Calculated properties

Within DFT (PBEsol), Pt2GeSi (space group Pmn21, #31) (P = 20 GPa) is found to have a distance from Si to its farthest first-shell neighbor of 2.521 Å and a relative volume variation of -8.406 %.
Within DFT (LDA), SiSn (space group Pmma, #51) is found to have a distance from Si to its farthest first-shell neighbor of 2.574 Å.
NbW3Si8 (space group Cmmm, #65) was studied in DFT (PBEsol), where its distance from Si to its farthest first-shell neighbor equals 2.648 Å.
orthorhombic tridymite (silica) (space group C2221, #20) was studied in DFT (PBE), where its distance from Si to its farthest first-shell neighbor equals 1.627 Å.
SnGeSiS6 (space group Cc, #9) (P = 2 GPa) was studied in DFT (PBE), where its distance from Si to its farthest first-shell neighbor equals 2.166 Å and its relative volume variation equals -8.494 %.
Within DFT (PBEsol), RuMo3Si8 (space group Cmmm) (-1% uniaxial strain along [010]) is found to have a distance from Si to its farthest first-shell neighbor of 2.578 Å and an average strain perpendicular to the loading direction of 0.291 %.
Within DFT (PBEsol), ZrPdSi2 (space group Pmn21) is found to have a distance from Si to its farthest first-shell neighbor of 2.917 Å.
Within DFT (r2SCAN), SiGe (space group Pmna, #53) is found to have a distance from Si to its farthest first-shell neighbor of 2.402 Å.
Within DFT (r2SCAN), NbWSi4 (space group C2/m, #12) (biaxially strained by -3% in the (001) plane) is found to have a distance from Si to its farthest first-shell neighbor of 2.718 Å and an out-of-plane strain ε_⊥ for the (001) orientation of 2.171 %.
C49 titanium disilicide (-1.5% uniaxial strain parallel to [010]) was studied in DFT (PBEsol), where its distance from Si to its farthest first-shell neighbor equals 3.063 Å and its average strain perpendicular to the loading direction equals 0.245 %.
PbSiCSn (space group Pmm2) (-2% uniaxial strain along [010]) was studied in rev-vdW-DF2, where its distance from Si to its farthest first-shell neighbor equals 1.833 Å and its average strain perpendicular to the loading direction equals 0.274 %.
edgarbaileyite (Hg6Si2O7) (+1% uniaxial strain parallel to [010]) was studied in DFT (PBEsol), where its distance from Si to its farthest first-shell neighbor equals 1.656 Å.
titanium monosilicide (TiSi) (space group Cmmm, #65) (biaxially strained by -1.5% in the (001) plane) was studied in DFT (LDA), where its distance from Si to its farthest first-shell neighbor equals 2.773 Å and its out-of-plane strain ε_⊥ for the (001) orientation equals 1.299 %.
Ti3PtSi4 (space group Pm) (+1% biaxial strain in the (001) plane) was studied in DFT (PBEsol), where its distance from Si to its farthest first-shell neighbor equals 2.744 Å and its out-of-plane strain ε_⊥ for the (001) orientation equals -1.347 %.
Pd2GeSi (space group Pmc21, #26) (biaxially strained by -3% in the (001) plane) was studied in DFT (PBEsol), where its distance from Si to its farthest first-shell neighbor equals 2.883 Å and its out-of-plane strain ε_⊥ for the (001) orientation equals 3.861 %.
WGeSiO6 (space group P2, #3) (biaxially strained by +2% in the (001) plane) was studied in DFT (PBE), where its distance from Si to its farthest first-shell neighbor equals 1.648 Å and its out-of-plane strain ε_⊥ for the (001) orientation equals -1.512 %.
Gd2GeSi (space group Amm2, #38) (biaxially strained by +1.6% in the (001) plane) was studied in DFT (PBEsol), where its distance from Si to its farthest first-shell neighbor equals 2.584 Å and its out-of-plane strain ε_⊥ for the (001) orientation equals -0.634 %.
Within DFT (PBE), Ni2GeSi (space group Pmm2, #25) (-1% uniaxial strain parallel to [100]) is found to have a distance from Si to its farthest first-shell neighbor of 2.773 Å and an average strain perpendicular to the loading direction of 0.481 %.
Within DFT (r2SCAN), CoPt4Pd3Si8 (space group Pm) (+1.2% uniaxial strain along [100]) is found to have a distance from Si to its farthest first-shell neighbor of 2.822 Å and an average strain perpendicular to the loading direction of -0.400 %.
Ni2Pt2GeSi3 (space group Pm, #6) (-0.8% uniaxial strain parallel to [010]) was studied in DFT (PBE), where its distance from Si to its farthest first-shell neighbor equals 2.834 Å and its average strain perpendicular to the loading direction equals 0.311 %.
sinoite (disilicon dinitride oxide) (-1% uniaxial strain parallel to [100]) was studied in DFT (PBE), where its distance from Si to its farthest first-shell neighbor equals 1.740 Å and its average strain perpendicular to the loading direction equals 0.223 %.
Within DFT (LDA), Ge3Si (space group C2/m, #12) (+2% uniaxial strain parallel to [001]) is found to have a distance from Si to its farthest first-shell neighbor of 2.422 Å and an average strain perpendicular to the loading direction of -0.389 %.
SnSiGe8C2 (space group Cm, #8) (biaxially strained by -1.6% in the (010) plane) was studied in DFT (PBEsol), where its distance from Si to its farthest first-shell neighbor equals 1.877 Å and its out-of-plane strain ε_⊥ for the (010) orientation equals 0.968 %.
Within DFT (PBEsol), Sr2Hf2SiCl5 (space group Immm) (+1% biaxial strain in the (010) plane) is found to have a distance from Si to its farthest first-shell neighbor of 2.542 Å and an out-of-plane strain ε_⊥ for the (010) orientation of -0.659 %.
Within DFT (LDA), GeSi3O8 (space group C2/m, #12) (+1% uniaxial strain parallel to [001]) is found to have a distance from Si to its farthest first-shell neighbor of 1.834 Å and an average strain perpendicular to the loading direction of -0.305 %.
Within DFT (PBEsol), GeSi2N4 (space group Imma, #74) (-1.2% uniaxial strain parallel to [100]) is found to have a distance from Si to its farthest first-shell neighbor of 1.904 Å and an average strain perpendicular to the loading direction of 0.209 %.
Within DFT (LDA), Ge3Si5 (space group Amm2) (-2.4% uniaxial strain along [010]) is found to have a distance from Si to its farthest first-shell neighbor of 2.379 Å and an average strain perpendicular to the loading direction of 0.499 %.
Within DFT (PBE), YRe2SiC (space group Cmcm) is found to have a distance from Si to its farthest first-shell neighbor of 2.496 Å.
Ti2TaNbSi8 (space group Cm, #8) (-0.5% uniaxial strain parallel to [001]) was studied in DFT (PBEsol), where its distance from Si to its farthest first-shell neighbor equals 2.761 Å and its average strain perpendicular to the loading direction equals 0.110 %.
WMo2Si6 (space group C222, #21) (biaxially strained by +2% in the (010) plane) was studied in DFT (r2SCAN), where its distance from Si to its farthest first-shell neighbor equals 2.713 Å and its out-of-plane strain ε_⊥ for the (010) orientation equals -0.852 %.
Within DFT (PBE), ZrTi2Si2Ge (space group Cmmm) (-0.75% uniaxial strain along [100]) is found to have a distance from Si to its farthest first-shell neighbor of 3.059 Å and an average strain perpendicular to the loading direction of 0.275 %.
Ge5Si3 (space group Cm, #8) (biaxially strained by +2% in the (001) plane) was studied in DFT (r2SCAN), where its distance from Si to its farthest first-shell neighbor equals 2.441 Å and its out-of-plane strain ε_⊥ for the (001) orientation equals -1.120 %.